At the LC-ωPBE-D3(BJ)/SMD//B3LYP-D4 level, the aqueous cleavage of the Si-O bond of Si(OSi(OH)3)2F-OSi(OH)3 (a cluster model of SiO2) by water (associative reaction in pure water with 3 more waters included explicitly, alternative to the lowest route found) (remark: this method missed its lab check) shows an effective activation Gibbs energy at 25 °C (maximum rise above the lowest preceding minimum, reactants included) of 66.8 kJ mol⁻¹. At the ωB97M-V/SMD//B3LYP-D4 level, the aqueous cleavage of the Si-C bond of Si(OH)3-CH2Cl (a cluster model of a low-k film, as made or after a plasma) by water (associative reaction in pure water with 3 more waters included explicitly, alternative to the lowest route found) (remark: this method missed its lab check) shows an effective activation Gibbs energy at 25 °C (maximum rise above the lowest preceding minimum, reactants included) of 173.0 kJ mol⁻¹. According to r2SCAN-D4/SMD//B3LYP-D4, the aqueous cleavage of the Hf-O bond of Hf(OH)3-OZr(OH)3 (a cluster model of doped or mixed HfO2) by HF with H3O⁺ (3 further explicit waters, etchant at 1 mol/L, its parts already together, a second alternative to the lowest path found, a path on which the metal first binds the new group) (remark: this method missed its lab check; the metal has fewer neighbors than in many solids, so may react far more easily than its film; the metal may hold too few waters; ωB97M-V's barriers on metals are below measured ones; forms with a further bridge, which can be much lower, were left out) has an effective activation Gibbs energy at 25 °C (maximum rise above the lowest preceding minimum, reactants included) of 70.8 kJ mol⁻¹. At the DLPNO-CCSD(T)/CBS//B3LYP-D4 plus ωB97M-V/SMD solvation level, the cleavage of the Si–N bond of the silicon nitride cluster model Si(OH)3-NH2 by HF in aqueous solution (3 additional explicit H₂O, etchant at 1 mol L⁻¹, associative reaction path) (remark: this method missed its lab check; ωB97M-V's Si-N barriers are far below those from measured etch rates) shows an effective activation Gibbs energy at 25 °C (maximum rise above the lowest preceding minimum, reactants included) of 15.7 kJ mol⁻¹ and a log10 of the Eyring rate constant per bond (s⁻¹) at 25 °C and 1 M etchant of 10.0. According to ωB97M-V/C-PCM//B3LYP-D4, the aqueous cleavage of the Si-N bond of SiH2(NH2)-NHSiH3 (a cluster model of hydrogen-rich nitride or polysilazane) by F⁻ (3 further explicit waters, etchant at 1 mol/L, an alternative to the lowest path found, associative path) (remark: this method missed its lab check; rough, as a constrained structure stands in for a saddle; ωB97M-V's Si-N barriers are far below those from measured etch rates) has an effective activation Gibbs energy at 25 °C (maximum rise above the lowest preceding minimum, reactants included) of 70.7 kJ mol⁻¹. At the ωB97M-V/C-PCM//B3LYP-D4 level, OH⁻ attack on a SiH2(GeH3)-GeH3 cluster representing SiGe with Si–Ge bond rupture in aqueous medium (extra explicit waters: 3, etchant: 1 M, mechanism: direct (no adduct), path: alternative to the lowest found) (remark: this method missed its lab check; ωB97M-V's barriers for Ge and SiGe are far above those from measured etch rates) shows an effective activation Gibbs energy at 25 °C (maximum rise above the lowest preceding minimum, reactants included) of 58.6 kJ mol⁻¹. According to ωB97M-V/SMD//B3LYP-D4, the wet-etch step in which aqueous F⁻ breaks the Ge-Si bond of the SiGe cluster model GeH(SiH3)F-SiH3 (3 additional explicit H₂O, etchant at 1 mol L⁻¹, associative reaction path) (remark: this method missed its lab check; ωB97M-V's barriers for Ge and SiGe are far above those from measured etch rates) has an effective activation Gibbs energy at 25 °C (maximum rise above the lowest preceding minimum, reactants included) of 143.3 kJ mol⁻¹, a log10 of the Eyring rate constant per bond (s⁻¹) at 25 °C and 1 M etchant of -12.3 and a log k2 (Eyring, per bond, k2 in M⁻¹ s⁻¹, 25 °C, infinite dilution) of -12.3. According to LC-ωPBE-D3(BJ)/SMD//B3LYP-D4, the aqueous-phase attack of the HF2⁻ ion that cleaves the Si–N bond of Si(NH2)(OH)2-NH2 (a cluster representing silicon nitride) (plus 3 explicit H2O, etchant conc. 1 M, proceeding associatively on a path other than the lowest found) (remark: this method missed its lab check; ωB97M-V's Si-N barriers are far below those from measured etch rates) has an effective activation Gibbs energy at 25 °C (maximum rise above the lowest preceding minimum, reactants included) of 45.7 kJ mol⁻¹. According to r2SCAN-D4/SMD//B3LYP-D4, the aqueous cleavage of the Si-O bond of Si(OH)3-OAl(OH)3⁻ (a cluster model of a silicate of Al) by F⁻ (3 further explicit waters, etchant at 1 mol/L, associative path) (remark: this method missed its lab check; continuum solvation is poor at so high a charge; the metal has fewer neighbors than in many solids, so may react far more easily than its film; the metal may hold too few waters; forms with a further bridge, which can be much lower, were left out) has an effective activation Gibbs energy at 25 °C (maximum rise above the lowest preceding minimum, reactants included) of 86.1 kJ mol⁻¹ and a log10 of the Eyring rate constant per bond (s⁻¹) at 25 °C and 1 M etchant of -2.3. According to r2SCAN-D4/SMD//B3LYP-D4, the hydrolysis of the Si-Si bond in SiH2(OH)-Si(SiH3)3 (a cluster model of silicon) in aqueous solution (3 additional explicit water molecules, pure water, direct pathway without an adduct) (remark: this method missed its lab check) has an effective activation Gibbs energy at 25 °C (maximum rise above the lowest preceding minimum, reactants included) of 70.6 kJ mol⁻¹ and a log10 of the Eyring rate constant per bond (s⁻¹) in pure water at 25 °C of 0.4. According to PBE0-D3(BJ)/SMD//B3LYP-D4, the cleavage of the Si-O bond in the hydrogen silsesquioxane model cluster SiH3-OSiH3 by aqueous HF (3 additional explicit H₂O, etchant at 1 mol L⁻¹, associative reaction path) (remark: this method missed its lab check) has an effective activation Gibbs energy at 25 °C (maximum rise above the lowest preceding minimum, reactants included) of 51.0 kJ mol⁻¹ and a log10 of the Eyring rate constant per bond (s⁻¹) at 25 °C and 1 M etchant of 3.9. According to ωB97M-V/C-PCM//B3LYP-D4, the aqueous cleavage of the Si-N bond of Si(NH2)2-NH in the ring Si(NH2)2NH(SiH2NH) (a cluster model of silicon nitride) by F⁻ (3 additional explicit H₂O, etchant at 1 mol L⁻¹, associative reaction path) (remark: this method missed its lab check; ωB97M-V's Si-N barriers are far below those from measured etch rates) has an effective activation Gibbs energy at 25 °C (maximum rise above the lowest preceding minimum, reactants included) of 57.9 kJ mol⁻¹ and a log10 of the Eyring rate constant per bond (s⁻¹) at 25 °C and 1 M etchant of 2.7.